Simulation summary

crystal & space group & method & result \\
\hline
Y3Au4Sn2Si2 & Immm & DFT-r2SCAN & interband ε2 (3 eV) 17; interband ε2 (5 eV) 6.9 \\
Sn$_{2}$InGeTe$_{4}$ & P2/m, #10 & r²SCAN+rVV10 & elastic constant (C44) 40.4 GPa; elastic constant (C55) 37.3 GPa; elastic constant (C66) 28.3 GPa; elastic constant (C15) -15.4 GPa; elastic constant (C25) 16.8 GPa; elastic constant (C35) 0.1 GPa \\
Ba$_{4}$Te$_{3}$ & R-3m, #166 & DFT-HSE06 & calculated band gap 0.00 eV \\
NiPtZn3Sn2 & P63/mmc & DFT-r2SCAN & bulk modulus 118 GPa \\
ScY$_{2}$CaS$_{4}$ & P2/m, #10 & DFT-r2SCAN & bulk modulus 89 GPa \\
C12H7BrN2O2S & P-1 & r²SCAN+rVV10 & electrons per atom (filled shells, N 2p) 3.4; band centre from the valence band top (filled shells, N 2p) -4.43 eV; electrons per atom (filled shells, S 3p) 3.7; band centre from the valence band top (filled shells, S 3p) -3.37 eV; electrons per atom (filled shells, Br 4p) 4.9; band centre from the valence band top (filled shells, Br 4p) -2.39 eV \\
PtRhFeMg & F-43m, #216 & DFT-r2SCAN & reflectance (450 nm) 56 %; reflectance (550 nm) 54 %; reflectance (633 nm) 56 %; reflectance (650 nm) 57 % \\
NiTeF2 & R-3m & DFT-r2SCAN & mean spins with what they induce (Ni) 1.99 μB \\